FePd2Cu (P4/mmm), -0.75% uniaxial strain along [001] | EAM (force field) | lowest zone-center optical phonon frequency (negative if imaginary): 102.7 cm-1
ordered Mg0.5Hg0.5S (No. 8) | PBEsol | isotropically averaged refractive index n(λ → ∞): 2.710
Al3In3Sb2As4 (No. 156), (11-20) in-plane biaxial strain of -2% | r2SCAN | total energy per atom referenced to zero strain: 8.552 meV atom⁻¹ | mean in-plane normal stress in the tension-positive convention: -2.494 GPa
AlCuMg (No. 74), at p = 20 GPa | r²SCAN+D3(BJ)-ATM | cell volume per atom: 13 Å3/atom
Al5In2As6P (No. 160) | LDA | ΔHf: -0.4 eV/atom
Ca6Se3Te2S (No. 12) | MS1 | cell volume per atom: 28 Å3/atom
NiIrRu2 (No. 25) | HSE12s+SOC | computed band gap: 0.0 eV
Cu3Ag2Ge (No. 166) | PET-OMat-S (machine-learned potential) (remark: without LO-TO splitting) | ω_max(Γ): 307 cm-1
NiAs-type NbS (No. 194), starting from the NiAs-type structure | PBEsol | computed band gap: 0.0 eV
ordered Sc2S0.5Se2.5 (No. 12) | vdW-DF (remark: doubtful: it includes the strain energy of another functional's geometry) | ΔHf: -1.8 eV/atom
Ta3ZrW2 (P4/mmm) | PET-OMat-S (machine-learned potential) | ΔHf: 0.0 eV/atom
TaP2 (C2/m) | r2SCAN | cell volume per atom: 16 Å3/atom